DFT results

## indium vanadate-III, +1.5% shear strain between [010] and [001]
evGW0@r2SCAN results
calculated band gap: 5.97 eV

## orthorhombic Sr₂Y₂NaAgSe₆ in Amm2
HSE06 results
calculated band gap: 2.34 eV

## trigonal HfZr₂Se₃Te₃ in P31m
vdW-DF3-opt1 results
calculated band gap: 0.00 eV

## Ga2AlBP4 in P-42m, on the lattice of Ga2AlBAs4
HSE06 results
calculated band gap: 1.55 eV

## trigonal Hf₃TaP₄ in P3m1
HSE06 results
calculated band gap: 0.00 eV

## trigonal WSn₂SSe₅ in P3m1
LDA results
calculated band gap: 0.00 eV

## orthorhombic Nb₂Pd₃ in Immm, -3% uniaxial strain along [010]
r2SCAN+SOC results
calculated band gap: 0.00 eV

## BaTiTa2O8 in P-3m1, on the lattice of BaTiV2O8
HSE06 results
calculated band gap: 4.67 eV

## Sn5Se6 in C2/m
r2SCAN+rVV10 results
calculated band gap: 0.00 eV

## monoclinic K₂Al₂P₂S in C2/m
EV93 results
calculated band gap: 2.36 eV

## trigonal Ba₃ZrSnPbO₉ in P3m1
B1WC results
calculated band gap: 3.14 eV

## tetragonal silicon disulfide, +0.8% biaxial strain in the (100) plane
SG4 results
calculated band gap: 2.99 eV